Calculated properties

When NaCuSi3S7 (P31) is calculated with r²SCAN, the ρ_calc is 2.56 g/cm³, the signed distance to the hull of all other phases (positive above) is 89 meV per atom and the cohesive energy of the solid is 4.04 eV/atom.
When Nb₂O₅(111) with a BiO₂(111) overlayer is calculated with r²SCAN+rVV10, the work of separation (WoS) is 1.79 J/m2, the shortest interatomic distance across the interface is 1.97 Å and the potential step due to the interface dipole is 0.226 eV.